Relaxed structures from a DFT study of S on Pt's site at the 1/2⟨110⟩ 60° dislocation in Pt (Fm-3m)

They can include metastable forms and reference structures, such as a clean host or a free molecule. Learned potentials proposed many of the starting structures, and made any amorphous part.

The defect in the dipole's cell (Pt629S), relaxed in PBEsol with the first 423 atoms held:
630
Lattice="42.2779 0 -0.6929 1.1936 27.1104 0.6847 0 0 8.3149" pbc="T T T"
Pt 19.886 1.14 -0.294
Pt 26.504 3.087 -0.287
Pt 40.86 10.074 -0.264
Pt 42.398 12.442 -0.335
Pt 14.929 1.365 -0.198
Pt 28.166 5.28 -0.194
Pt 23.306 5.441 -0.23
Pt 25.012 7.633 -0.173
Pt 39.349 7.726 -0.17
Pt 41.211 3.319 -0.053
Pt 33.006 5.25 -0.098
Pt 37.839 5.403 -0.083
Pt 29.799 7.508 -0.136
Pt 34.577 7.553 -0.115
Pt 39.685 1.034 0.012
Pt 36.293 3.096 -0.031
Pt 20.491 14.74 0.061
Pt 6.497 8.136 0.16
Pt 19.104 19.406 0.208
Pt 3.283 10.302 0.276
Pt 1.832 7.935 0.397
Pt 19.376 26.111 0.375
Pt 3.902 3.552 0.641
Pt 0.425 5.613 0.55
Pt 2.385 1.282 0.67
Pt 5.384 5.79 0.67
Pt 7.409 1.505 0.841
Pt 42.799 23.824 0.782
Pt 22.359 1.022 1.047
Pt 17.409 1.259 1.143
Pt 24.053 3.176 1.091
Pt 40.049 12.33 1.115
Pt 41.607 14.702 1.062
Pt 12.444 1.446 1.191
Pt 19.124 3.394 1.151
Pt 9.064 3.68 1.159
Pt 30.59 5.237 1.244
Pt 25.738 5.352 1.16
Pt 20.866 5.542 1.173
Pt 15.929 5.752 1.247
Pt 27.405 7.556 1.227
Pt 22.625 7.728 1.214
Pt 41.734 7.829 1.162
Pt 38.498 9.97 1.181
Pt 33.849 3.011 1.324
Pt 14.135 3.605 1.255
Pt 35.419 5.313 1.308
Pt 40.266 5.507 1.277
Pt 10.762 5.854 1.346
Pt 32.19 7.507 1.269
Pt 36.963 7.631 1.253
Pt 17.899 7.949 1.26
Pt 13.284 8.148 1.343
Pt 24.306 9.941 1.27
Pt 19.616 10.17 1.302
Pt 37.2 0.908 1.405
Pt 42.171 1.156 1.377
Pt 38.747 3.204 1.353
Pt 8.763 8.133 1.436
Pt 14.958 10.408 1.369
Pt 21.236 12.392 1.36
Pt 16.558 12.638 1.411
Pt 2.049 26.11 1.411
Pt 7.009 26.345 1.436
Pt 10.299 10.499 1.458
Pt 11.866 12.784 1.473
Pt 18.149 14.861 1.467
Pt 13.451 15.044 1.499
Pt 8.742 15.061 1.545
Pt 19.773 17.083 1.526
Pt 15.062 17.283 1.539
Pt 10.327 17.362 1.539
Pt 7.154 19.589 1.536
Pt 3.893 21.74 1.505
Pt 8.726 21.892 1.52
Pt 5.439 24.047 1.453
Pt 5.625 10.413 1.583
Pt 7.17 12.741 1.56
Pt 4.032 14.919 1.631
Pt 5.595 17.263 1.58
Pt 2.381 19.417 1.591
Pt 16.719 19.502 1.596
Pt 11.931 19.631 1.558
Pt 13.566 21.857 1.617
Pt 10.327 24.161 1.561
Pt 4.186 8.041 1.68
Pt 0.937 10.184 1.742
Pt 2.468 12.557 1.679
Pt 0.869 17.07 1.684
Pt 18.426 21.693 1.653
Pt 20.14 23.853 1.695
Pt 15.229 24.049 1.711
Pt 21.849 25.993 1.715
Pt 11.971 26.372 1.709
Pt 16.908 26.219 1.792
Pt 2.878 5.714 1.933
Pt 1.406 3.435 2.005
Pt 4.893 1.414 2.082
Pt 41.839 25.987 2.124
Pt 6.46 3.672 2.175
Pt 42.273 19.314 2.337
Pt 42.398 12.442 2.437
Pt 19.886 1.14 2.478
Pt 9.943 1.492 2.474
Pt 26.504 3.087 2.484
Pt 21.594 3.28 2.498
Pt 23.306 5.441 2.541
Pt 40.859 10.074 2.507
Pt 14.929 1.365 2.573
Pt 16.637 3.508 2.587
Pt 28.166 5.28 2.577
Pt 18.411 5.65 2.59
Pt 8.079 5.824 2.644
Pt 29.799 7.508 2.636
Pt 25.012 7.633 2.599
Pt 39.349 7.726 2.602
Pt 20.252 7.835 2.617
Pt 36.293 3.096 2.741
Pt 41.211 3.319 2.719
Pt 11.615 3.668 2.662
Pt 33.006 5.25 2.674
Pt 37.839 5.403 2.688
Pt 13.394 5.828 2.683
Pt 34.577 7.553 2.657
Pt 15.576 8.061 2.684
Pt 21.955 10.049 2.667
Pt 17.285 10.295 2.717
Pt 39.685 1.034 2.783
Pt 11.017 8.177 2.773
Pt 12.629 10.482 2.798
Pt 18.898 12.518 2.77
Pt 14.214 12.732 2.826
Pt 20.491 14.74 2.833
Pt 2.986 23.939 2.84
Pt 4.534 26.236 2.789
Pt 6.497 8.136 2.932
Pt 7.97 10.47 2.898
Pt 9.519 12.784 2.899
Pt 15.803 14.967 2.87
Pt 11.096 15.078 2.904
Pt 17.423 17.193 2.923
Pt 7.96 17.331 2.938
Pt 12.695 17.344 2.923
Pt 4.767 19.512 2.939
Pt 9.541 19.634 2.925
Pt 1.466 21.637 2.916
Pt 6.312 21.83 2.886
Pt 11.142 21.902 2.95
Pt 7.883 24.131 2.87
Pt 9.486 26.403 2.935
Pt 3.283 10.302 3.048
Pt 4.817 12.664 3.001
Pt 6.387 15.004 2.968
Pt 3.231 17.173 3.01
Pt 19.104 19.406 2.98
Pt 14.325 19.58 2.967
Pt 15.994 21.783 3.035
Pt 12.779 24.121 3.044
Pt 1.679 14.814 3.077
Pt 17.681 23.958 3.103
Pt 19.376 26.111 3.147
Pt 1.832 7.935 3.169
Pt 14.443 26.308 3.173
Pt 0.425 5.613 3.322
Pt 2.385 1.282 3.441
Pt 3.902 3.552 3.412
Pt 5.385 5.79 3.442
Pt 7.409 1.505 3.613
Pt 42.799 23.824 3.553
Pt 22.359 1.022 3.818
Pt 41.607 14.702 3.833
Pt 17.409 1.259 3.915
Pt 24.053 3.176 3.863
Pt 19.124 3.394 3.923
Pt 9.064 3.68 3.931
Pt 25.738 5.352 3.931
Pt 20.866 5.543 3.944
Pt 41.734 7.829 3.933
Pt 40.049 12.33 3.886
Pt 12.444 1.446 3.963
Pt 14.135 3.605 4.027
Pt 30.59 5.237 4.016
Pt 40.266 5.507 4.048
Pt 15.929 5.752 4.018
Pt 32.19 7.507 4.04
Pt 27.405 7.556 3.998
Pt 36.963 7.631 4.025
Pt 22.625 7.728 3.986
Pt 17.9 7.949 4.032
Pt 24.306 9.941 4.042
Pt 38.498 9.97 3.953
Pt 42.171 1.156 4.149
Pt 33.849 3.011 4.096
Pt 38.747 3.204 4.125
Pt 35.419 5.313 4.079
Pt 10.763 5.854 4.118
Pt 13.284 8.148 4.114
Pt 19.616 10.17 4.074
Pt 14.958 10.408 4.14
Pt 21.236 12.392 4.132
Pt 37.2 0.908 4.177
Pt 8.763 8.133 4.208
Pt 10.299 10.499 4.23
Pt 16.558 12.638 4.183
Pt 11.866 12.784 4.245
Pt 18.149 14.861 4.239
Pt 5.439 24.047 4.225
Pt 2.049 26.11 4.182
Pt 7.009 26.345 4.208
Pt 7.17 12.741 4.331
Pt 13.451 15.044 4.271
Pt 8.742 15.061 4.316
Pt 19.773 17.083 4.298
Pt 15.062 17.283 4.311
Pt 10.327 17.362 4.311
Pt 7.153 19.589 4.308
Pt 11.931 19.631 4.33
Pt 3.893 21.74 4.277
Pt 8.726 21.892 4.292
Pt 10.327 24.161 4.332
Pt 5.625 10.413 4.355
Pt 2.468 12.557 4.45
Pt 4.032 14.919 4.403
Pt 5.595 17.263 4.352
Pt 2.381 19.417 4.362
Pt 16.719 19.502 4.367
Pt 18.426 21.693 4.425
Pt 13.566 21.857 4.389
Pt 4.186 8.041 4.452
Pt 0.937 10.184 4.514
Pt 0.869 17.07 4.456
Pt 20.14 23.853 4.467
Pt 15.229 24.049 4.482
Pt 21.849 25.992 4.487
Pt 11.971 26.372 4.48
Pt 16.908 26.219 4.564
Pt 2.878 5.714 4.705
Pt 1.406 3.435 4.777
Pt 4.894 1.414 4.854
Pt 6.46 3.672 4.947
Pt 41.839 25.987 4.895
Pt 42.273 19.314 5.109
Pt 19.886 1.14 5.25
Pt 9.943 1.492 5.246
Pt 42.398 12.442 5.208
Pt 14.929 1.365 5.345
Pt 26.504 3.087 5.256
Pt 21.594 3.28 5.27
Pt 28.166 5.28 5.349
Pt 23.306 5.441 5.313
Pt 40.859 10.074 5.279
Pt 16.638 3.508 5.359
Pt 11.615 3.668 5.433
Pt 33.006 5.25 5.445
Pt 18.412 5.65 5.362
Pt 8.079 5.824 5.416
Pt 29.799 7.508 5.408
Pt 25.012 7.633 5.37
Pt 34.577 7.553 5.428
Pt 39.349 7.726 5.373
Pt 20.252 7.835 5.389
Pt 21.955 10.049 5.439
Pt 36.293 3.096 5.513
Pt 41.211 3.319 5.491
Pt 37.839 5.403 5.46
Pt 13.394 5.828 5.455
Pt 15.576 8.061 5.456
Pt 11.017 8.177 5.545
Pt 17.285 10.295 5.489
Pt 18.898 12.518 5.542
Pt 39.685 1.034 5.555
Pt 12.629 10.482 5.569
Pt 14.214 12.732 5.597
Pt 20.491 14.74 5.604
Pt 15.803 14.967 5.641
Pt 2.986 23.939 5.612
Pt 7.883 24.131 5.642
Pt 4.534 26.236 5.56
Pt 6.497 8.136 5.703
Pt 7.97 10.47 5.67
Pt 9.519 12.784 5.67
Pt 6.387 15.004 5.739
Pt 11.096 15.078 5.675
Pt 17.423 17.193 5.695
Pt 7.96 17.331 5.71
Pt 12.695 17.344 5.695
Pt 4.767 19.512 5.711
Pt 9.541 19.634 5.697
Pt 14.325 19.58 5.739
Pt 1.465 21.637 5.688
Pt 6.312 21.83 5.658
Pt 11.142 21.902 5.722
Pt 9.486 26.403 5.706
Pt 3.283 10.302 5.819
Pt 4.817 12.664 5.772
Pt 1.679 14.814 5.848
Pt 3.231 17.173 5.782
Pt 19.104 19.406 5.751
Pt 15.994 21.783 5.807
Pt 12.779 24.121 5.815
Pt 1.832 7.935 5.94
Pt 17.68 23.958 5.875
Pt 19.376 26.111 5.919
Pt 14.443 26.308 5.944
Pt 0.425 5.613 6.093
Pt 2.385 1.282 6.213
Pt 3.902 3.552 6.184
Pt 5.385 5.79 6.213
Pt 42.799 23.824 6.325
Pt 7.409 1.505 6.384
Pt 22.359 1.022 6.59
Pt 24.053 3.176 6.634
Pt 41.607 14.702 6.605
Pt 17.409 1.259 6.687
Pt 12.444 1.446 6.735
Pt 19.124 3.394 6.695
Pt 9.064 3.68 6.702
Pt 25.738 5.352 6.703
Pt 20.866 5.543 6.716
Pt 41.734 7.829 6.705
Pt 38.498 9.97 6.725
Pt 40.049 12.33 6.658
Pt 14.135 3.605 6.798
Pt 30.59 5.237 6.788
Pt 40.266 5.507 6.82
Pt 15.929 5.752 6.79
Pt 32.19 7.507 6.812
Pt 27.405 7.556 6.77
Pt 36.963 7.631 6.797
Pt 22.625 7.728 6.758
Pt 17.9 7.949 6.803
Pt 24.306 9.941 6.814
Pt 19.616 10.17 6.846
Pt 37.2 0.908 6.948
Pt 42.171 1.156 6.921
Pt 33.849 3.011 6.867
Pt 38.747 3.204 6.897
Pt 35.419 5.313 6.851
Pt 10.762 5.854 6.889
Pt 13.284 8.148 6.886
Pt 14.958 10.408 6.912
Pt 21.236 12.392 6.904
Pt 8.763 8.133 6.98
Pt 10.299 10.499 7.002
Pt 16.558 12.638 6.954
Pt 11.866 12.784 7.017
Pt 18.149 14.861 7.011
Pt 13.451 15.044 7.042
Pt 3.893 21.74 7.048
Pt 5.439 24.047 6.996
Pt 2.049 26.11 6.954
Pt 7.009 26.345 6.979
Pt 5.625 10.413 7.126
Pt 7.17 12.741 7.103
Pt 8.742 15.061 7.088
Pt 19.773 17.083 7.07
Pt 5.595 17.263 7.123
Pt 15.062 17.283 7.083
Pt 10.327 17.362 7.083
Pt 2.381 19.417 7.134
Pt 16.719 19.502 7.139
Pt 7.153 19.589 7.08
Pt 11.931 19.631 7.101
Pt 8.726 21.892 7.063
Pt 10.327 24.161 7.104
Pt 4.186 8.041 7.224
Pt 2.468 12.557 7.222
Pt 4.032 14.919 7.174
Pt 0.869 17.07 7.227
Pt 18.426 21.693 7.196
Pt 13.566 21.857 7.16
Pt 20.14 23.853 7.239
Pt 0.937 10.184 7.286
Pt 15.229 24.049 7.254
Pt 21.849 25.992 7.259
Pt 16.908 26.219 7.336
Pt 11.971 26.372 7.252
Pt 1.406 3.435 7.549
Pt 2.878 5.714 7.477
Pt 4.893 1.414 7.625
Pt 6.46 3.672 7.718
Pt 41.839 25.987 7.667
Pt 42.273 19.314 7.88
Pt 9.943 1.492 8.018
Pt 21.594 3.28 8.042
Pt 16.637 3.508 8.131
Pt 18.411 5.65 8.134
Pt 11.615 3.668 8.205
Pt 8.079 5.824 8.187
Pt 13.393 5.828 8.227
Pt 20.252 7.835 8.16
Pt 15.576 8.061 8.227
Pt 21.955 10.049 8.211
Pt 11.017 8.177 8.317
Pt 17.285 10.295 8.261
Pt 12.629 10.482 8.341
Pt 18.898 12.518 8.314
Pt 4.533 26.236 8.332
Pt 7.97 10.47 8.442
Pt 14.214 12.732 8.369
Pt 9.519 12.784 8.442
Pt 15.803 14.967 8.413
Pt 11.096 15.078 8.447
Pt 6.312 21.83 8.429
Pt 2.986 23.939 8.384
Pt 7.883 24.131 8.414
Pt 4.817 12.664 8.544
Pt 6.387 15.004 8.511
Pt 17.423 17.193 8.467
Pt 7.96 17.331 8.482
Pt 12.695 17.344 8.467
Pt 4.767 19.512 8.483
Pt 9.541 19.634 8.468
Pt 14.325 19.58 8.511
Pt 1.465 21.637 8.46
Pt 11.142 21.902 8.493
Pt 9.485 26.403 8.478
Pt 1.679 14.814 8.62
Pt 3.231 17.173 8.554
Pt 15.994 21.783 8.578
Pt 17.68 23.958 8.647
Pt 12.779 24.121 8.587
Pt 14.443 26.308 8.716
Pt 24.826 0.914 -0.37
Pt 29.774 0.733 -0.204
Pt 36.136 9.88 -0.163
Pt 37.699 12.229 -0.218
Pt 34.56 14.391 -0.156
Pt 31.405 2.975 -0.112
Pt 26.665 9.847 -0.117
Pt 31.402 9.774 -0.12
Pt 28.274 12.087 -0.081
Pt 32.988 12.069 -0.134
Pt 29.854 14.349 -0.063
Pt 31.402 16.615 -0.075
Pt 34.72 0.808 -0.004
Pt 23.576 12.272 -0.046
Pt 25.166 14.494 0.007
Pt 26.763 16.719 0.044
Pt 22.109 16.962 0.117
Pt 28.413 18.964 0.072
Pt 23.817 19.18 0.157
Pt 25.777 21.376 0.191
Pt 27.594 23.524 0.168
Pt 20.863 21.59 0.252
Pt 22.609 23.739 0.273
Pt 29.293 25.679 0.257
Pt 24.327 25.873 0.276
Pt 32.743 23.401 0.517
Pt 34.337 25.65 0.667
Pt 39.36 25.869 0.747
Pt 36.391 21.346 0.832
Pt 37.854 23.605 0.791
Pt 41.307 21.526 0.866
Pt 27.291 0.83 1.039
Pt 39.883 19.206 0.994
Pt 38.431 16.852 1.115
Pt 35.147 19.017 1.145
Pt 28.961 3.004 1.186
Pt 35.346 12.135 1.215
Pt 36.91 14.489 1.175
Pt 33.743 16.64 1.245
Pt 32.244 0.735 1.317
Pt 29.032 9.791 1.27
Pt 33.771 9.806 1.251
Pt 30.628 12.049 1.283
Pt 25.921 12.164 1.321
Pt 32.21 14.318 1.285
Pt 27.508 14.398 1.362
Pt 22.828 14.614 1.421
Pt 29.087 16.642 1.375
Pt 30.631 18.93 1.364
Pt 24.435 16.836 1.473
Pt 26.116 19.07 1.522
Pt 28.369 21.297 1.513
Pt 30.137 23.455 1.519
Pt 21.482 19.299 1.583
Pt 23.321 21.483 1.61
Pt 25.098 23.625 1.61
Pt 26.807 25.767 1.617
Pt 31.814 25.597 1.867
Pt 33.847 21.303 2.015
Pt 35.338 23.511 2.11
Pt 36.858 25.754 2.122
Pt 40.333 23.707 2.182
Pt 38.86 21.426 2.262
Pt 24.828 0.916 2.403
Pt 40.786 16.962 2.434
Pt 37.509 19.104 2.441
Pt 39.259 14.594 2.504
Pt 29.775 0.738 2.569
Pt 36.136 9.878 2.609
Pt 32.99 12.057 2.639
Pt 37.699 12.229 2.554
Pt 34.566 14.385 2.615
Pt 36.082 16.746 2.569
Pt 32.897 18.927 2.644
Pt 31.406 2.976 2.66
Pt 31.4 9.769 2.653
Pt 26.665 9.851 2.654
Pt 28.272 12.089 2.691
Pt 23.577 12.272 2.725
Pt 29.854 14.339 2.711
Pt 31.412 16.599 2.703
Pt 31.112 21.271 2.711
Pt 34.72 0.808 2.767
Pt 25.167 14.498 2.78
Pt 26.761 16.728 2.824
Pt 28.409 18.974 2.83
Pt 22.112 16.964 2.891
Pt 27.614 23.519 2.933
Pt 23.843 19.189 2.95
Pt 25.824 21.386 2.958
Pt 20.868 21.593 3.022
Pt 22.612 23.741 3.044
Pt 29.286 25.704 3.021
Pt 24.329 25.876 3.047
Pt 32.746 23.405 3.301
Pt 34.336 25.646 3.438
Pt 39.361 25.87 3.518
Pt 36.4 21.343 3.598
Pt 41.307 21.526 3.637
Pt 37.857 23.606 3.562
Pt 27.294 0.83 3.818
Pt 39.882 19.206 3.766
Pt 36.911 14.488 3.946
Pt 38.43 16.852 3.886
Pt 35.179 19.004 3.935
Pt 28.961 3.005 3.959
Pt 29.032 9.792 4.042
Pt 33.771 9.805 4.023
Pt 35.347 12.133 3.989
Pt 32.211 14.319 4.044
Pt 33.748 16.637 4.026
Pt 32.246 0.735 4.088
Pt 30.629 12.05 4.056
Pt 25.922 12.167 4.094
Pt 27.51 14.407 4.135
Pt 30.662 18.929 4.079
Pt 22.829 14.618 4.192
Pt 29.087 16.661 4.171
Pt 24.447 16.847 4.25
Pt 26.193 19.086 4.313
Pt 21.48 19.299 4.345
Pt 28.385 21.283 4.294
Pt 30.114 23.477 4.282
Pt 23.322 21.488 4.378
Pt 25.101 23.628 4.377
Pt 26.81 25.768 4.387
Pt 31.816 25.598 4.638
Pt 33.9 21.296 4.793
Pt 35.355 23.518 4.882
Pt 36.865 25.759 4.892
Pt 38.863 21.426 5.035
Pt 40.335 23.708 4.953
Pt 24.827 0.914 5.175
Pt 40.785 16.961 5.206
Pt 37.514 19.104 5.219
Pt 29.776 0.733 5.341
Pt 37.699 12.229 5.326
Pt 39.258 14.594 5.276
Pt 36.085 16.739 5.345
Pt 31.405 2.975 5.431
Pt 26.666 9.85 5.424
Pt 31.402 9.773 5.425
Pt 36.136 9.879 5.381
Pt 32.988 12.067 5.414
Pt 34.559 14.387 5.387
Pt 32.87 18.923 5.418
Pt 31.126 21.324 5.395
Pt 34.722 0.809 5.539
Pt 28.274 12.091 5.462
Pt 23.576 12.273 5.496
Pt 29.854 14.351 5.482
Pt 25.166 14.499 5.549
Pt 31.407 16.612 5.484
Pt 26.78 16.735 5.6
Pt 22.112 16.964 5.661
Pt 28.573 18.998 5.706
Pt 23.829 19.186 5.708
Pt 25.785 21.386 5.723
Pt 27.599 23.521 5.699
Pt 20.863 21.591 5.792
Pt 22.61 23.74 5.815
Pt 29.291 25.685 5.797
Pt 24.328 25.875 5.819
Pt 32.774 23.41 6.071
Pt 34.345 25.654 6.211
Pt 37.858 23.606 6.335
Pt 39.363 25.869 6.291
Pt 36.399 21.344 6.372
Pt 41.308 21.526 6.409
Pt 39.884 19.207 6.539
Pt 27.296 0.822 6.587
Pt 28.96 3.003 6.73
Pt 36.909 14.488 6.718
Pt 38.43 16.853 6.659
Pt 35.171 19.007 6.706
Pt 29.032 9.791 6.813
Pt 33.771 9.807 6.795
Pt 30.628 12.056 6.827
Pt 35.346 12.136 6.76
Pt 32.203 14.34 6.822
Pt 33.738 16.643 6.798
S 31.034 19.553 6.792
Pt 32.244 0.735 6.86
Pt 25.92 12.159 6.864
Pt 27.501 14.387 6.903
Pt 29.106 16.664 6.933
Pt 22.828 14.615 6.964
Pt 24.442 16.84 7.015
Pt 26.155 19.073 7.046
Pt 21.47 19.297 7.119
Pt 28.264 21.307 7.072
Pt 30.117 23.456 7.057
Pt 23.306 21.483 7.15
Pt 25.095 23.624 7.151
Pt 26.808 25.766 7.16
Pt 31.817 25.592 7.409
Pt 33.879 21.293 7.577
Pt 35.344 23.514 7.656
Pt 40.333 23.707 7.726
Pt 36.863 25.756 7.665
Pt 38.861 21.425 7.806
Pt 39.258 14.594 8.047
Pt 40.786 16.961 7.977
Pt 37.507 19.107 7.993
Pt 36.083 16.744 8.116
Pt 32.806 18.928 8.182
Pt 30.997 21.273 8.314
